Within HSE06, the Zr_Y–Hf_Y pair in C-type yttrium oxide (charge +1, spin 1/2, on the Y site with 6 O at a mean 2.28 Å and the Y site with 6 O at a mean 2.28 Å, about C1 symmetry, nucleus: Y with 6 O at 2.24 to 2.36 Å, 3.83 Å from the atom with the most spin) (remark: hardly checked against measurements for such a metal; the isotropic part lacks core polarization) is found to have an isotropic ⁸⁹Y hyperfine coupling a of -5.43 MHz and an axial ⁸⁹Y hyperfine coupling b (A∥ = a + 2b) of -1.73 MHz.